Simulation summary

[optB88-vdW] monoclinic AsNb2P3Ta2 (Cm) (remark: doubtful: it includes the strain energy of another functional's geometry): energy of formation = -0.9 eV per atom